Simulation summary

Q: What does r²SCAN give for CaMgF4 (C2/c)?
A: The elastic shear modulus is 43 GPa and the elastic modulus (E) is 111 GPa.

Q: What does r²SCAN give for CuCo2O4 (I4_1/amd)?
A: The elastic shear modulus is 87 GPa and the elastic modulus (E) is 230 GPa.

Q: What does r²SCAN give for Ti2TaVC4 (I4/mmm)?
A: The elastic shear modulus is 218 GPa and the elastic modulus (E) is 524 GPa.

Task: estimate the r²SCAN result for Re3PS3 (R-3).
Answer: elastic shear modulus 43.7 GPa and elastic modulus (E) 105 GPa

Task: estimate the r²SCAN result for Cr3RhN (Pm-3m).
Answer: elastic shear modulus 100 GPa and elastic modulus (E) 249 GPa

Q: What does r²SCAN give for CoAsS (Pca2_1)?
A: The elastic shear modulus is 120 GPa and the elastic modulus (E) is 282 GPa.

Q: What does PBE give for Cr3C2N (R-3m)?
A: The elastic shear modulus is 247 GPa and the elastic modulus (E) is 594 GPa.

Task: estimate the r²SCAN result for K2NiP2 (Cmcm).
Answer: elastic shear modulus 16 GPa and elastic modulus (E) 40 GPa

Task: estimate the r²SCAN result for ScNb2B4 (Immm).
Answer: elastic shear modulus 215 GPa and elastic modulus (E) 498 GPa

Q: What does PBE give for HfCrGe (Pnma)?
A: The elastic shear modulus is 75 GPa and the elastic modulus (E) is 187 GPa.

Task: estimate the r²SCAN result for ScIrAl (Pnma).
Answer: elastic shear modulus 43.6 GPa and elastic modulus (E) 119 GPa

Q: What does r²SCAN+U give for natalyite (NaVSi2O6)?
A: The elastic shear modulus is 75 GPa and the elastic modulus (E) is 188 GPa.